First-principles data

MACE-MPA-0 (machine-learned potential) predicts that TaCrN2 (Pmm2) has a volume per atom of 10 Å3/atom.

DFT (PBE) predicts that orthorhombic Ni<sub>3</sub>Zr<sub>2</sub>Hf (No. 38) (+2.4% uniaxial strain along [100]) has a volume per atom of 17 Å3/atom.

PET-MAD-S 1.6 (machine-learned potential) gives trigonal SnSi<sub>5</sub>Ge<sub>6</sub> (No. 156) a volume per atom of 23 Å3/atom.

DFT-LDA gives tetragonal ScInRb<sub>2</sub>Se<sub>4</sub> (No. 121) a volume per atom of 28 Å3/atom.

DFT-LDA gives Sn2SbBr (P-6m2) a volume per atom of 30 Å3/atom.

DFT (PBE) predicts that orthorhombic MnTaH (No. 38) has a volume per atom of 11 Å3/atom.

DFT (PBE) predicts that trigonal CrHf<sub>2</sub>N<sub>3</sub> (No. 164) (+4.5% biaxial strain in the (0001) plane) has a volume per atom of 11 Å3/atom.

DFT (PBEsol) gives tetragonal CuLaSrO<sub>4</sub> (No. 107) a volume per atom of 13 Å3/atom.